Calculated properties

Within r²SCAN, a neutral titanium-on-tin antisite defect (Ti_{Sn}) in SnPdTi6 (space group Pm-3, No. 200) (supercell of 32 atoms) is found to have a D(E) averaged from about 0.4 eV below to about 0.4 eV above EF of 1.280 states/eV per atom.